PBE0-D3(BJ) on r2SCAN+rVV10 geometries predicts that the reaction Si-O + H2O → Si-OH + H-O of one molecule with one Si-O bond in regular-density glassy SiO2 (structure created by bond switching) (at a typical Si–O–Si linkage of 156°, breaking bond 1.6 Å, target Si bonded to 4 O, leaving O to 2 Si) (remark: the glass is a bond-switching model) has a calculated Γ-point band gap of the cell before the molecule is introduced of 8.32 eV, a calculated supercell band gap at Γ with the unreacted molecule nearby of 7.71 eV, a calculated supercell bandgap at the Γ point in the transition state of 7.92 eV and a calculated HOMO–LUMO gap of the product cell at Γ of 8.17 eV.